First-principles data

Task: estimate the r²SCAN result for Rh interstitial in a-Cu₅₀Zr₅₀ (inserted into the largest voids, then relaxed, average over sites) (remark: not checked against measurements; a learned potential made the glass; other atoms move most in some hops).
Answer: saddle-point solution energy of the lowest-barrier hop vs. bulk Rh -0.40 eV

Q: What does HSE06 ΔSCF on r²SCAN geometries give for the H-As pair (Hᵢ–As_Ge) in germanium-I (at the measured lattice, charge 0, atom: As with 4 Ge at 2.47 to 3.05 Å, part of the defect) (remark: such values missed their lab check; one k-point can split like atoms by about 0.3 eV)?
A: The As 3d XPS chemical shift vs. As on the Ge site (q = +1) is -0.88 eV.

Q: What does rev-vdW-DF2//r²SCAN+rVV10 give for the reaction [C4H9S]* + Mo(PhEt)2 → [C4H9S]Mo(PhEt)* + PhEt (Mo(PhEt)2 = bis(ethylbenzene)molybdenum) at a full inhibitor layer of butanethiol (bound by BuSH → C4H9S* + ½ H2; 5.9 per nm²) on bare Mo(110) (1.54 nm² cell) (remark: not checked against measurements; from a constrained structure, not a true saddle; its electronic state is in doubt)?
A: The activation barrier relative to the adsorbed state is 8.44 eV.

Task: estimate the rev-vdW-DF2 result for SiOC(CH₃)(CHC(CH₃)(O))* on Si-terminated PtSi(011) (b < a < c setting).
Answer: nearest surface Si distance from adsorbate O 1.67 Å, nearest surface Si distance from adsorbate C 2.00 Å, nearest surface Pt distance from adsorbate Si 2.40 Å, shortest Si(adsorbate)–Si(surface) bond length 2.57 Å, max. C-C bond length (adsorbate) 1.53 Å and d_max(C-O) within the adsorbate 1.47 Å

Task: estimate the HSE result for the O-B pair (ON–BAl) in w-aluminium nitride (most favourable atomic arrangement for each defect charge) (remark: not checked against measurements).
Answer: relaxation volume (charge state +1, electron reservoir at the VBM) -7.2 Å³, V_rel (q = +1, EF = CBM) -0.2 Å³, strain derivative of the defect formation energy, dE_f/dε, for biaxial tension in the (001) plane, q = +1, EF at the VBM 193 meV/%, dE_f/dε for uniaxial stress ∥ [100] (ε > 0 in tension, q = +1, EF = E_VBM, min. over orientations) 31 meV/% and max. dE_f/dε over orientations (uniaxial stress ∥ [100], tensile ε > 0, q = +1, EF = E_VBM) 143 meV/%

Task: estimate the harmonic transition-state theory on RPBE//rev-vdW-DF2 result for the SiCl₂OH* → SiClOH* + Cl* step on ruthenium/silicon-terminated CsCl-type RuSi(110).
Answer: log₁₀ of the forward rate constant kf (s⁻¹) at 200 °C 6.1, log₁₀ of the forward rate constant kf (s⁻¹) at 300 °C 7.4, log₁₀ of the forward rate constant kf (s⁻¹) at 400 °C 8.2 and log10 of the reverse reaction rate per site in s⁻¹ at unit coverages and 300 °C 10.6

Q: What does HSE give for Mn on Ga's site next to a vacancy of Ga in wurtzite GaN [P63mc] (net spin 2 μB at charge -1 and 3 μB at charge -2) (remark: the spin is unsure; may be a broken-symmetry spin state)?
A: The (2-/-) double acceptor level above the valence band is 1.82 eV and the (2-/-) double acceptor level below the conduction band is 1.39 eV.

Task: estimate the transition-state theory on ωB97M-V//r²SCAN+rVV10 with a CCSD(T) cluster correction result for the etch step (*Si)2SiF2 + HF(g) + NH3(g) → (*Si)SiF3 + *SiH + NH3(g) (HF breaking the Si-Si back bond, with NH3 as the proton's relay; once the site has reacted with 1 HF) on Si(111) covered by 1 ML H (one per top Si atom) (1.15 nm² surface cell) (remark: r2SCAN+rVV10 missed its lab check on barriers).
Answer: log10 of the kinetic constant in s⁻¹ for going from an intermediate over the transition state at 25 °C 3.3, log10 of the kinetic constant in s⁻¹ for going from an intermediate over the transition state at 250 °C 7.6 and log10 of the kinetic constant in s⁻¹ for going from an intermediate over the transition state at 600 °C 10.0

Q: What does r²SCAN give for interfacial B at coincident Ru(0001)/3C-SiC(111) (Si-terminated) (substitutional on Ru (1.6 Å from the interface plane, one solute per 0.76 nm²), 4:3 commensurate cells, misorientation 30°, SiC strains 1.4% and 1.4%) (remark: not checked against measurements; an idealized interface, with no sites tried inside the SiC)?
A: The segregation energy relative to an interstitial site in bulk Ru (negative = favorable segregation) is 0.01 eV.

Task: estimate the transition-state theory on rev-vdW-DF2//r²SCAN+rVV10 result for MoO2Cl2 adsorbed on a full inhibitor layer of hexafluoroacetylacetone (enol) (bound by Hhfac → C5HO2F6* + ½ H2; 2.8 per nm²) on pristine TiN(100) (10 Pa gas pressure, 1.78 nm² cell) (remark: not checked against measurements; its electronic state is in doubt; with estimated vibrations).
Answer: lg θeq for molecular adsorption at 400 °C, with no reactions considered -11.3

Q: What does r²SCAN-D4//ωB97X-D3(BJ) give for the gas-phase dissociative ionization e⁻ + CF2=CFCH=CH2 → CH2CHCFCF⁺ (rearranged) + F + 2 e⁻ (parent molecule: 1,1,2-trifluoro-1,3-butadiene)?
A: The 0 K thermochemical limit for the reaction is 12.47 eV.

Q: What does r²SCAN with half a core hole give for an O atom (neighbours Ga at 1.88 Å (which has 5 O), Zn at 1.95 Å (5 O), In at 2.06 Å (5 O)) in a-In–Ga–Zn–O with cation ratio In:Ga:Zn = 2:1:1 (pristine, quenched model 2, 1 eV broadening, energies calibrated against the measured ZnO peak) (remark: not checked against measurements; a learned potential made the glass)?
A: The O K-edge XAS peak cross-section (1st of 2 peaks) is 1.16 Mb and the O K-edge XAS intensity at the top of peak 2 of 2 (as a cross section) is 0.83 Mb.